DFT results

An In atom (bonded to 6 O at 2.05 to 2.60 Å) in amorphous In-Ga-Zn oxide (In:Ga:Zn = 2:1:1) (defect-free, quenched sample 8) was studied in LAK on r2SCAN geometries (remark: such values missed their lab check, which had only other elements; a learned potential made the glass), where its QCC C_Q for In-115 equals -202 MHz.
Within r2SCAN with semicore states, an O atom (bonded to 4 Ga at 1.90 to 2.25 Å) in amorphous oxide of Ga and Zn in the atomic ratio 5:1 (defect-free, melt-quenched sample 5) (remark: such values missed their lab check; a learned potential made the glass; the sign means little, as η is near 1) is found to have a ¹⁷O quadrupolar coupling constant C_Q of -3.29 MHz.
Dissolved Cu in RhSi (Pnma) (rich limits set by the pure elements or spontaneous vacancies, ignoring other compounds) was studied in PBEsol on r2SCAN geometries (remark: the same calculation in r2SCAN missed its lab check; this route is in doubt), where its Rh-rich equilibrium activation enthalpy of diffusion via V_Rh, with its most stable site as the zero of energy equals 6.35 eV and its equilibrium activation energy for diffusion by the Rh vacancy mechanism, relative to its most stable site (Si-rich limit) equals 3.73 eV.
a freestanding (0001)-oriented film of wurtzite AlN (P63mc, 7 cation layers thick) (p(2×2), +P face capped with 3 OH⁻ and −P face with 3 H⁺, 1 La on Al sites per 33 Å², dopants in the top cation layer of the +P face) was studied in LDA on r2SCAN+rVV10 geometries (remark: the same calculation in r2SCAN+rVV10 missed its lab check; includes a lasting rearrangement of the host), where its segregation energy relative to the film center (negative if favorable) equals -4.755 eV per La.